DFT results

Q: What does transition-state theory on r2SCAN+rVV10 give for the reaction O-[C3H9Si]* + MoCp2H2 → O-MoH(C5H5)2* + [C3H9Si]H (MoCp2H2 = bis(cyclopentadienyl)dihydridomolybdenum) at a full inhibitor layer of (dimethylamino)trimethylsilane (bound by SiMe3(NMe2) + H* → SiC3H9* + C2H7N; 2.8 per nm²) on amorphous SiO2 with 4.1 OH per nm² (1.45 nm² cell, gas at 10 Pa) (remark: not checked against measurements; a spectator ligand has slipped on or left its metal; one patch of a glass that a learned potential made; the slab has a lower form; with estimated vibrations)?
A: The Arrhenius activation energy of the reaction from the adsorbed state (250 °C) is 3.56 eV, the log10 of the prefactor of the reaction from the adsorbed state in s⁻¹ (250 °C) is 12.7, the log10 of the rate constant of the reaction from the adsorbed state in s⁻¹ (250 °C) is -21.6, the log10 of the reverse rate constant in s⁻¹ (250 °C) is -3.7 and the log10 of the reaction probability per collision (250 °C) is -34.0.

Task: estimate the r2SCAN+rVV10 result for the band of the Mo-F stretch of F bonded to Mo and Ru (mixed with the skeletal bend at Ru bonded to F, Mo and 9 Ru; one mode per cell) at the reacting site after the step MoF6 → MoF5* + F* on uncovered (0001) face of ruthenium (1.0 nm² per periodic cell) (remark: not checked against measurements; the product may have lower forms).
Answer: infrared intensity (per cell, field normal to the surface) 7.0 km/mol

Task: estimate the r2SCAN ΔSCF result for low-density amorphous InGaZnO4 (5.53 g/cm³) (pristine, quenched model 4) (remark: such values missed their lab check; a learned potential made the glass).
Answer: change in the mean binding-energy difference O 1s less In 3d (relative to crystalline In2O3) 0.22 eV, change in the mean binding-energy difference O 1s less Ga 2p (relative to crystalline β-Ga2O3) -0.29 eV and change in the mean binding-energy difference O 1s less Zn 2p (relative to crystalline ZnO) -0.35 eV

Q: What does r2SCAN+rVV10 give for the reaction Al-O + H2O → Al-OH + H-O of one molecule with one Al-O bond in vitreous Zr2Al2O7 (at one 1.82 Å bond picked as typical, with the attacked Al bonded to 5 O, and the leaving O to 1 Al and 2 Zr at angles of 108° and 136° to the bond, at the transition state) (remark: a learned potential made the glass; other bonds change too; the attacked bond doesn't fully break; a higher saddle may lie on the way)?
A: The Bader charge of the attacked Al is 2.50 e, the Bader charge of the leaving O is -1.42 e, the Bader charge of the molecule's O is -1.42 e and the Bader charge of the transferred H is 0.62 e.

Q: What does r2SCAN+rVV10 give for rutile TiO2 with 1 Be for Ti and 1 O vacancy in 12 formula units (lowest arrangement found, stress-free, space group P1, the ideal rutile cell's axes a ≤ b) (remark: not checked against measurements; undoped rutile TiO2 comes out much too soft; includes local shifts around the defects)?
A: The mean polar displacement of Ti along a is 0.004 Å, the mean polar displacement of Ti along b is 0.002 Å and the mean polar displacement of Ti along c is 0.056 Å.

Task: estimate the PBE0-D3(BJ) on r2SCAN+rVV10 geometries result for one H2 molecule in organosilicate glass (SiCOH) with two methyl groups to three Si (modelled as Si27C18O45H54) (at one cell's bottleneck, in a ring of 13 Si and 13 O atoms, centred 1.39 Å from the nearest atom of the undisturbed glass, closest contact H to H 2.20 Å) (remark: not checked against measurements; the glass is a bond-switching model).
Answer: barrier to permeation (highest point of the easiest path through the glass, relative to the free gas) 0.15 eV and barrier to diffusion (highest point of the easiest path through the glass, relative to the lowest site) 0.32 eV

Q: What does RPBE give for a regular Si-O bond near the interface of amorphous SiO2 on amorphous InGaZnO4 (model 2) (0.8 Å into the amorphous SiO2 from interface 2, total charge 0, reaction: Si-O + H2 → Si-H + H-O) (remark: one path at one site in one model; not checked against measurements)?
A: The reaction energy (final less initial state) is 0.94 eV.

Task: estimate the r2SCAN result for GaN (P63mc) with Si on 2.08% of the Ga sites (9.2×10²⁰ cm⁻³) (periodic array of neutral dopants, at the undoped r2SCAN lattice, no spin-orbit coupling) (remark: not checked against measurements).
Answer: dopant scattering potential for electrons (rms matrix element times cell volume, between states 0.61 Å⁻¹ apart and 1.21 eV from the band edge) 21 eV Å³